{"formula": "freestanding (110)-oriented rutile TiO₂ (P42/mnm) film 6 cation layers thick", "case": "pristine surface", "xc": "PBEsol on r2SCAN+rVV10 geometries", "remark": "not checked against measurements; these methods wrongly put other TiO2 phases below rutile", "energy relative to bulk rutile (P42/mnm) [meV per cation]": 110.0}